Computed values

At the SOGGA level, the (110) surface of Ti4CoZn3 (space group P4/mmm) (10.7 Å film) (remark: doubtful: it includes the strain energy of another functional's geometry) shows a surface energy of 2.13 J/m2.
According to HSE12, a neutral vacant Ga site (Va_Ga) in Ca5MgGa2 (space group Fmmm, no. 69) (periodic cell with 32 atoms) has a DOS near EF (about ±0.4 eV) of 0.621 states/eV per atom.
According to DFT-r2SCAN, CaZnSi(11-20) (space group P6_3/mmc, no. 194) (d_slab = 8.4 Å) has a surface energy of 1.20 J/m2.
According to DFT-r2SCAN, NbCo2Ni (space group R-3m) (remark: doubtful) has an elastic modulus C44 of 105.2 GPa, an isotropic Poisson ratio (VRH) of 0.286, a longitudinal wave velocity of the polycrystalline aggregate of 6.341 km/s, a transverse wave speed cT in a polycrystalline solid of 3.472 km/s and a θD from elastic constants of 505.1 K.
At the vdW-DF-cx level, a Ca-for-Hf substitution (Ca_Hf) in cotunnite HfO2 (on 1 of 16 sublattice sites) (remark: doubtful: it includes the strain energy of another functional's geometry) shows a ΔE_sub of 5.96 eV.
According to HSE06+D3(BJ), a sheet of RuS (space group P4/nmm) (1 layer) (remark: doubtful: it includes the strain energy of another functional's geometry) has an E_f of -0.29 eV per atom.
According to DFT-HSE06, TiCuAl4 (space group I4/mmm, no. 139) has a DOS near EF (about ±0.4 eV) of 0.582 states/eV per atom.
According to DFT (LDA), a neutral Ga interstitial in Ga3AlNP3 (space group P3m1) (32-atom cell) (remark: doubtful) has a net magnetic moment of the simulation cell (spin only) of 0.000 Bohr magnetons and a largest local magnetic moment (spin contribution) of 0.000 Bohr magnetons.